Compound	Space group	Case	Theory	Result
AlAu2MgZn	#156	-	r2SCAN	lowest zone-center optical phonon frequency (negative if imaginary) 71.59 cm-1
AlGeTa	#129	-	PBEsol	lowest zone-center optical phonon frequency (negative if imaginary) 94.47 cm-1
Al3Cu2La	#191	-	PET-OMAD-S (machine-learned potential)	lowest zone-center optical phonon frequency (negative if imaginary) 111.1 cm-1
AuNiPb2	#164	-	HSE06	lowest zone-center optical phonon frequency (negative if imaginary) 77.61 cm-1
F2H4P2Sn	#12	-2% (001) biaxial strain	PET-OMAD-S+D3(BJ) (machine-learned potential)	lowest zone-center optical phonon frequency (negative if imaginary) 46.48 cm-1
TaSi	Cmcm	-	r2SCAN	lowest zone-center optical phonon frequency (negative if imaginary) 141.9 cm-1
MgTl2Se4	R-3m	-	r²SCAN+D3(BJ)	lowest zone-center optical phonon frequency (negative if imaginary) 20.26 cm-1
GaSb3Ti2	#115	-	PBEsol	lowest zone-center optical phonon frequency (negative if imaginary) 89.86 cm-1; basal-plane ρ_e-ph at 300 K 21.35 μΩ-cm; c-axis electron-phonon resistivity at 300 K 112.4 μΩ-cm; EPC constant λ 0.300; electron mean free path λ (300 K) 7.896 nm